Computed values

Task: estimate the r2SCAN meta-GGA result for B11 AgZr (uniaxial strain ∥ [110]: +1.2%).
Answer: density of states within about 0.2 eV of the Fermi level 0.544 states/eV per atom, mean Fermi velocity 4.788 10⁵ m/s, Drude plasma energy (mean over directions) 4.431 eV, resistivity times mean free path, ρλ (mean over directions) 13.52 10⁻¹⁶ Ω m², energy relative to the unstrained cell 1.259 meV/atom and uniaxial stress, positive in tension 1.618 GPa

Task: estimate the DFT (PBEsol) result for Ta3Al (space group P63/mmc).
Answer: density of states within about 0.2 eV of the Fermi level 1.310 states/eV per atom

Q: What does DFT (PBEsol) give for LaCu2Si2 (space group I4/mmm)?
A: The density of states within about 0.2 eV of the Fermi level is 0.280 states/eV per atom, the Drude plasma energy (mean over directions) is 4.937 eV, the Drude plasma energy (in the basal plane) is 4.946 eV, the Drude plasma energy (along c) is 4.919 eV, the resistivity times mean free path, ρλ (mean over directions) is 15.36 10⁻¹⁶ Ω m² and the resistivity times mean free path, ρλ (in the basal plane) is 15.88 10⁻¹⁶ Ω m².

Experimentally, Zr0.5Nb0.5C (alloy, Fm-3m) has a Young's modulus of 451 GPa (before irradiation).
Task: estimate the DFT (PBEsol) result for the zirconium niobium carbide ZrNbC2 (space group P-3m1, no. 164).
Answer: density of states within about 0.2 eV of the Fermi level 0.355 states/eV per atom, mean Fermi velocity 5.027 10⁵ m/s, shear modulus (Hill average) 138.8 GPa, Young's modulus (Hill average) 350.7 GPa, elastic constant C11 447.9 GPa and elastic constant C12 135.5 GPa